Relaxed structures from a DFT study of the gas-phase ligand exchange WO(CH3)F3 + Al(CH3)3 → WO(CH3)2F2 + Al(CH3)2F

They can include metastable forms and fragments. Learned potentials proposed many of the starting structures.

The products' complex (1 Al, 4 C, 3 F, 12 H, 1 O and 1 W atoms, singlet), relaxed in ωB97X-D3(BJ):
22
pbc="F F F"
W -0.821 -1.685 0.592
C -2.451 -0.412 0.117
H -3.259 -0.811 0.759
H -2.257 0.638 0.369
H -2.751 -0.494 -0.935
F -0.186 -0.344 -1.03
F -0.981 -2.069 2.383
F 0.108 0.174 1.358
O -1.493 -3.017 -0.162
Al 0.531 1.081 -0.154
C -0.618 2.645 -0.353
H -0.028 3.55 -0.574
H -1.345 2.524 -1.174
H -1.198 2.857 0.562
C 2.466 1.124 -0.404
H 2.787 0.493 -1.251
H 3.012 0.769 0.487
H 2.821 2.147 -0.611
C 1.165 -2.198 0.053
H 1.888 -1.409 0.296
H 1.358 -3.091 0.678
H 1.253 -2.472 -1.006

The products' complex (1 Al, 4 C, 3 F, 12 H, 1 O and 1 W atoms, singlet), relaxed in ωB97X-V:
22
pbc="F F F"
W -0.819 -1.68 0.599
C -2.46 -0.424 0.11
H -3.267 -0.825 0.754
H -2.279 0.633 0.355
H -2.76 -0.516 -0.943
F -0.186 -0.342 -1.014
F -0.969 -2.048 2.393
F 0.107 0.171 1.352
O -1.495 -3.023 -0.134
Al 0.538 1.096 -0.153
C -0.617 2.659 -0.351
H -0.03 3.569 -0.568
H -1.341 2.539 -1.176
H -1.202 2.866 0.563
C 2.475 1.133 -0.402
H 2.796 0.511 -1.258
H 3.021 0.764 0.485
H 2.837 2.157 -0.597
C 1.162 -2.212 0.046
H 1.897 -1.429 0.28
H 1.352 -3.106 0.672
H 1.241 -2.491 -1.014

An intermediate (1 Al, 4 C, 3 F, 12 H, 1 O and 1 W atoms, singlet), relaxed in ωB97X-D3(BJ):
22
pbc="F F F"
W -0.02 -1.453 -1.136
C -0.975 -0.946 -2.96
H -1.869 -1.584 -3.062
H -1.264 0.112 -2.993
H -0.287 -1.178 -3.788
F 1.515 -0.546 -1.667
F -1.609 -1.821 -0.26
F -0.746 0.679 -0.736
O 0.466 -3.023 -1.47
Al -0.021 1.004 0.815
C 0.836 -1.092 0.958
H 1.498 -0.311 1.384
H 0.188 -1.487 1.753
H 1.596 -1.865 0.747
C 1.459 2.253 0.643
H 1.093 3.268 0.41
H 2.143 1.96 -0.171
H 2.053 2.334 1.569
C -1.311 0.931 2.264
H -2.025 0.101 2.133
H -0.82 0.8 3.244
H -1.899 1.863 2.324

The products' complex (1 Al, 4 C, 3 F, 12 H, 1 O and 1 W atoms, singlet), relaxed in ωB97X-V:
22
pbc="F F F"
W 0.093 -1.656 -1.223
C -1.03 -0.996 -2.914
H -1.881 -1.686 -3.052
H -1.402 0.032 -2.809
H -0.381 -1.066 -3.804
F 1.557 -0.679 -1.824
F -1.476 -2.073 -0.322
F -0.647 0.572 -0.633
O 0.607 -3.203 -1.626
Al -0.076 1.162 0.875
C 0.89 -1.19 0.793
H 1.63 -0.365 0.819
H 0.114 -1.083 1.576
H 1.474 -2.073 1.106
C 1.469 2.327 0.739
H 1.155 3.378 0.602
H 2.109 2.064 -0.121
H 2.094 2.3 1.649
C -1.37 1.065 2.317
H -2.086 0.237 2.176
H -0.885 0.932 3.3
H -1.959 1.998 2.378

The reactants' complex (1 Al, 4 C, 3 F, 12 H, 1 O and 1 W atoms, singlet), relaxed in ωB97X-D3(BJ):
22
pbc="F F F"
W -1.639 0.127 -0.367
C -3.127 -0.805 -1.514
H -3.266 -1.842 -1.179
H -4.055 -0.235 -1.337
H -2.866 -0.759 -2.579
F -1.575 1.28 -1.81
F -2.378 -0.882 0.992
F -1.967 1.615 0.687
O -0.2 -0.751 -0.634
Al 1.413 0.006 0.409
C 2.884 -1.182 -0.093
H 2.689 -2.229 0.197
H 3.077 -1.167 -1.179
H 3.825 -0.883 0.403
C 0.578 -0.163 2.193
H -0.287 0.493 2.393
H 1.337 0.121 2.945
H 0.272 -1.197 2.431
C 1.307 1.818 -0.376
H 2.172 2.395 0.001
H 1.385 1.818 -1.477
H 0.421 2.419 -0.106
